According to r²SCAN+rVV10, MoCl5 adsorbed on a full inhibitor layer of ethanol (bound by EtOH → C2H5O* + ½ H2; 4.7 per nm²) on clean Cu(111) surface (lateral cell area: 1.48 nm²) (remark: the inhibitors move aside, over an unknown barrier) has a shortest distance from the molecule's Cl to the surface's Cu of 2.36 Å, a shortest distance from the molecule's Mo to the surface's Cu of 2.63 Å, an elevation of the precursor's Mo above the highest non-hydrogen atom of the undisturbed layer of -1.0 Å and a q_Bader of the adsorbed molecule of -1.38 e.